Q: What does r²SCAN give for Pt7SnSb2 [I4/mmm, No. 139]?
A: The interband ε2 (0.5 eV) is 55, the interband ε2 (0.75 eV) is 74, the interband ε2 (1 eV) is 64, the interband ε2 (1.25 eV) is 49, the interband ε2 (1.5 eV) is 38 and the interband ε2 (2 eV) is 21.

Q: What does r²SCAN give for Cr2Pd6Au [Fmmm, No. 69]?
A: The sizes of spin moments (with spin-orbit coupling, Cr) is 3.28 μB.

Task: estimate the r2SCAN+rVV10 result for La4AuSe3 [P2/c].
Answer: nearest neighbours (La–Se) 3.04 Å and nearest neighbours (La–Au) 3.06 Å

Q: What does r²SCAN give for SrTe3S6 [Cmc21, No. 36]?
A: The r2SCAN gap without the coupling is 0.75 eV.

Task: estimate the r2SCAN+rVV10 result for Gd2GeBr2 [P-3m1, No. 164].
Answer: magnetic moment 0.00 μB/atom

Q: What does r²SCAN give for KPdCl2F [P4/mmm, No. 123]?
A: The hole mass (in the ab plane) is 0.50 m_e and the hole mass (along c) is 0.41 m_e.

Task: estimate the r²SCAN result for AuIrSe2 [R-3m, No. 166].
Answer: bulk over shear modulus 3.43, longitudinal sound speed 3.80 km/s, transverse sound speed 1.74 km/s, mean sound speed 1.96 km/s, Debye temperature 208 K and minimum lattice thermal conductivity 0.51 W/(m K)

Task: estimate the r²SCAN result for Sr2RuGa6 [P-3m1, No. 164].
Answer: volume 20.4 Å³/atom

Task: estimate the r²SCAN result for Fe2Rh7Pt2 [P-1].
Answer: states at Fermi level with spin-orbit coupling 1.08 per eV per atom and cohesive energy with spin-orbit coupling 5.22 eV/atom

Task: estimate the r²SCAN result for La2Pt3Zn4In [P-4m2, No. 115].
Answer: states at the Fermi level 0.55 per eV per atom

Q: What does r²SCAN give for Zn4O(AsO4)2 [P21/c]?
A: The mean Bader charge (Zn) is 1.39 e, the mean Bader charge (As) is 2.84 e and the mean Bader charge (O) is -1.25 e.

Q: What does r²SCAN give for Fe2Al [Cmcm, No. 63]?
A: The field gradient Vzz (Al) is 0.37 ×10²¹ V/m², the field gradient's asymmetry (Al) is 0.67, the quadrupole coupling size (Al) is 1.32 MHz and the highest NQR line (Al) is 0.368 MHz.